DFT results

According to r2SCAN, a dilute Si solute in WC-type NbN in P-6m2 has a ΔH_sol(Si on N site) of 3.64 eV, an enthalpy of solution of Si substituting for N at the solubility limit of 4.55 eV and a change in supercell volume on replacing one nitrogen atom with silicon of 11.8 Å3. According to r2SCAN, a Li2ZnSnO4(1 0 0) slab in I-4m2 has an energy of adsorption of H2O (r²SCAN meta-GGA) of -0.74 eV. At the r2SCAN level, the (10-11) surface of HfZr3 in P6/mmm shows a surface energy σ of 2.04 J/m². According to RPBE, a ZnNiPt2O6(1 3 0) slab in Cmmm has an Ead of O using RPBE of 2.139 eV, an OOH adsorption energy using the revised PBE functional of Hammer, Hansen and Nørskov of 3.38 eV and a ΔE_O* − ΔE_OOH* from RPBE of -1.24 eV. At the HSEsol level, Sc2SiSe in I41/amd shows a net spin moment of 0.00 μB/atom. At the vdW-DF3-opt2 level, InS in P63/mmc shows an energy of exfoliation of 17.3 meV/Å², a monolayer ionization potential of 6.609 eV, an areal magnetization of an isolated monolayer of 0 μB per nm², a calculated ΔE (lowest direct gap − fundamental gap, free-standing 1L) of 0.10 eV and a calculated bandgap difference ΔEg (isolated layer minus bulk crystal) of 1.12 eV. According to r2SCAN+U, TaVO4 in I41md has a bulk modulus K of 231 GPa. At the r2SCAN level, MgP2 in P41212 shows a net spin moment of 0.00 μB/atom.